DFT-HSE06 gives C on N's site with added H near the interface of Si3N4 on the polar faces of GaN (3.9 Å into the GaN from interface 1, the Ga face, (0001), of GaN against Si3N4) (remark: one site in one model; not checked against measurements) a hydrogen binding energy relative to the interstitial 4.9 Å inside GaN, with the Fermi level at the valence band maximum of GaN (positive if bound) of -0.36 eV, a H binding energy, interstitial reference 4.9 Å into the GaN (positive = bound), E_F at the GaN midgap of 0.54 eV and a hydrogen binding energy (> 0 if bound) relative to the interstitial 4.9 Å within GaN, E_F at the CBM of GaN of 0.54 eV.
DD-PBE0 on HSE06 geometries predicts that the (F_O–V_Y) defect complex in cubic yttrium(III) oxide [Ia-3] (charge -1, spin 1/2, on the Y site with 6 O at a mean 2.28 Å, about C1 symmetry, nucleus: Y with 6 O at 2.23 to 2.32 Å, 2.3 Å from the atom with the most spin) (remark: this charge is never the stable one; the isotropic part lacks core polarization) has an isotropic hyperfine constant a of yttrium-89 of 6.57 MHz and a ⁸⁹Y dipolar hyperfine coupling constant T (A∥ = A_iso + 2T) of -0.44 MHz.
r2SCAN on HSE06 geometries gives the (Sc_Al–V_Al) defect complex in aluminum nitride (charge -2, spin 1/2, about C1 symmetry, nucleus: Al with 4 N at 1.88 to 1.90 Å, 4.6 Å from the atom with the most spin) a ²⁷Al nuclear quadrupole coupling constant (NQCC) of 2.14 MHz and a spin density integrated over the atom's Voronoi cell of 0.004 electrons.
r2SCAN ΔSCF gives the (C_O–C_O) defect complex in monoclinic zirconium oxide [P21/c] (charge 0, on the O site with 4 Zr at 2.15 to 2.27 Å and the O site with 3 Zr at 2.05 to 2.16 Å, atom: C with 1 C at 1.37 Å and 3 Zr at 2.19 to 2.42 Å, part of the defect) (remark: such values missed their lab check; less sure, as charge may have moved towards the hole) a C 1s XPS chemical shift vs. interstitial C (q = +4) of -9.10 eV and a final-state contribution to the C 1s core-level shift relative to interstitial C in charge state +4 of -1.36 eV.
PBEsol on HSE06 geometries gives the (N_O–V_O) defect complex in tetragonal zirconium orthosilicate [I41/amd] (charge 0, spin 1/2, about Cs symmetry, nucleus: N with 1 Si at 1.64 Å and 2 Zr at 2.11 to 2.12 Å, part of the defect, 1.64 Å from the atom with the most spin) (remark: this charge is never the stable one) an isotropic hyperfine parameter A_iso of ¹⁴N of 12.2 MHz, a nitrogen-14 anisotropic hyperfine parameter (A∥ − a)/2 of 6.11 MHz, a ¹⁴N quadrupole coupling constant e²qQ/h of 1.02 MHz and a spin density integrated over the atom's Voronoi cell of 0.110 electrons.
ωB97M-V/SMD//B3LYP-D4 predicts that the intermediate in the aqueous cleavage of the Sn-O bond of Sn(CH3)(OH)2-OSn(OH)2CH3 (a cluster model of a tin-oxo resist) by HF (3 further explicit waters, etchant at 1 mol/L, a path on which the metal first binds the new group; at this point: with the bond whole and a new group other than water on the metal) has a Wiberg bond index of the Sn–O bond to the leaving group of 0.48, an IAO charge on the central Sn atom of 1.88 e, an IAO partial charge of the leaving oxygen atom of -0.85 e and a WBI(Sn–F, new bond) of 0.44.
optB86b-vdW on r2SCAN geometries gives Co on Al's site in OsAl [Pm-3m] a μ(Co) of 0.66 μB.
DFT-HSE06 gives a Hf atom (bonded to 7 O at 1.99 to 2.61 Å and 1 F at 2.17 Å; bonded to the added F; 0.7 Å into the orthorhombic Hf0.5Zr0.5O2 from the interface) at an O vacancy with added F (charge +1; 0.7 Å into the orthorhombic Hf0.5Zr0.5O2 from the interface) in a stack of orthorhombic Hf0.5Zr0.5O2(100) on amorphous SiO2 (remark: one small model of the interface; the alloy is an ordered stand-in) a ground-state intrinsic atomic orbital charge q_IAO of Hf of 1.67 e.
DFT-r2SCAN gives a V_O–Cl complex near the SiO2/polar GaN interface (amorphous SiO2 on GaN(0001) (Ga face), interface no. 1, 0.7 Å from the interface into the SiO2) (remark: one site in one model; a metastable level in HSE06; includes a wider rearrangement of the stack; the same calculation in HSE06 missed its lab check) an E(0/-1) − E_V, with E_V of GaN of 1.99 eV.
DFT-HSE06 predicts that Mo on Si's site in 4H-SiC [P63mc] (4H polytype, charge 0, spin 1, on the quasi-cubic site of Si, about C3v symmetry, nucleus: C with 3 Si at 1.87 Å and 1 Mo at 2.07 Å, 2.07 Å from the atom with the most spin) has a principal ¹³C hyperfine coupling constant of smallest magnitude of -14.0 MHz, an intermediate-magnitude principal value of the ¹³C hyperfine tensor of -14.0 MHz, a largest-magnitude principal value of the ¹³C hyperfine tensor of -14.9 MHz and a part of the ¹³C hyperfine constant a_iso due to core-electron spin polarization of 0.82 MHz.
DFT-HSE06 gives interstitial N in InGaZnO4 [P2/m] (Ga and Zn ordered in rows, charge 0, spin 1/2, about Cs symmetry, nucleus: In with 6 O at 2.11 to 2.26 Å, 2.93 Å from the atom with the most spin, mean of 2 alike) (remark: the isotropic part lacks core polarization) a smallest-magnitude principal component of the indium-115 hyperfine interaction of 118 MHz, a ¹¹⁵In A-tensor principal component (middle in magnitude) of 120 MHz and a largest-magnitude principal value of the ¹¹⁵In hyperfine tensor of 143 MHz.
rev-vdW-DF2 predicts that an ordered monolayer of the carboxylic acid C9H18O2 (R-COOH → RCOO* + ½ H2, R = octyl) on pristine (110) facet of Cu (surface density 3.72 molecules per nm², 1 in each cell) (remark: not checked against measurements) has a work function of the bare surface of 4.73 eV.